crystal	symmetry	method	result
Na3AlBi2	Ibam	r2SCAN, of the electrons alone, at long wavelengths	birefringence 0.550; refractive index 3.260
SrNb6O	P4/nmm	r2SCAN+rVV10	formation energy -0.6 eV per atom